Simulation summary

Compound & Space group & System & Functional & Remark & Result \\
\hline
gas-phase ion-pair formation e⁻ + dioxane → C4H7O2⁺ (SMILES [CH]1COCCO1) + H⁻ + e⁻ & - & parent molecule: 1,4-dioxane & r2SCAN-D4//ωB97X-D3(BJ) & not checked against measurements & thermochemical threshold E$_{th}$(0 K) 9.69 eV \\
the gas-phase ion-pair formation e⁻ + SiClBr2I → SiClBr2⁺ + I⁻ + e⁻ & - & - & ωB97M-V//ωB97X-D3(BJ) & not checked against measurements & thermochemical threshold E$_{th}$(0 K) 7.66 eV \\
HfCuSi2 & P4/nmm & r2SCAN structure & LAK & - & ⟨v$_F$⟩ 6.44 ×10⁵ m/s \\
free pair of neutral helium and technetium atoms & - & lowest-energy state found, with respect to the isolated atoms & scalar-relativistic Hartree-Fock & not checked against measurements & pair potential V(r) at r = 0.07 Å 10164.1 eV; pair potential V(r) at r = 0.1 Å 5928.0 eV; pair potential V(r) at r = 0.125 Å 4099.2 eV; pair potential V(r) at r = 0.15 Å 2970.0 eV; pair potential V(r) at r = 0.2 Å 1736.0 eV; pair potential V(r) at r = 0.25 Å 1129.0 eV \\